{"compound": "amorphous HfO2 with 6.7×10¹⁴ OH/cm²", "system": "reaction Hf(NMe2)4 → HfC8H24N4(H)* (in which the surface's O-H bond parts, with what it took from the surface in brackets; Hf(NMe2)4 = tetrakis(dimethylamido)hafnium) at a full inhibitor layer of 1-hexyne (bound by BuCCH + OH* → C6H9* + H2O; 5.0 per nm²), less one molecule per cell,, 1.19 nm² surface unit cell", "method": "ωB97M-V//r2SCAN+rVV10", "remark": "not checked against measurements; from a constrained structure, not a true saddle; one patch of a glass that a learned potential made; the top may be a constrained point on the way into the layer", "ΔETS (vs. separated reactants) [eV]": -0.93}
{"compound": "clean (111) facet of Cu", "system": "(ethylcyclopentadienyl)(pyrrolyl)ruthenium adsorbed on a full inhibitor layer of aniline (bound by aniline → C6H6N* + ½ H2; 5.4 per nm²), at a gas pressure of 10 Pa, in a 1.48 nm² simulation cell", "method": "transition-state theory on r2SCAN+rVV10", "remark": "not checked against measurements; with estimated vibrations", "log10 of the equilibrium fractional coverage by the intact molecule at 250 °C, ignoring reactions": -9.9}
{"compound": "amorphous SiO2 with 4.1×10¹⁴ OH/cm²", "system": "reaction O-[C3H9Si]* + Mn(iPr-amd)2 → O-Mn(iPr-amd)* + [C3H9Si]iPr-amd (Mn(iPr-amd)2 = bis(N,N'-diisopropylacetamidinato)manganese) at a full inhibitor layer of (dimethylamino)trimethylsilane (bound by SiMe3(NMe2) + H* → SiC3H9* + C2H7N; 2.8 per nm²), less one molecule per cell,, at a gas pressure of 10 Pa, in a 1.45 nm² simulation cell", "method": "transition-state theory on optB88-vdW//r2SCAN+rVV10", "remark": "not checked against measurements; a higher saddle may lie on the way; an unconfirmed saddle; crowded by its periodic images; one patch of a glass that a learned potential made; the slab has a lower form; with estimated vibrations", "log10 of the rate constant from the adsorbed state in s⁻¹ at 250 °C": -18.0}
{"compound": "TiN(111) covered by a complete O layer continuing the N sublattice, with H on one third of the O atoms", "system": "reaction O-H* + WCl5 → O-WCl4* + HCl, 0.93 nm² surface unit cell", "method": "optB88-vdW//r2SCAN+rVV10", "remark": "r2SCAN+rVV10 missed its lab check on barriers; a lower path may exist; other bonds change too", "ΔETS (vs. separated reactants) [eV]": -0.32}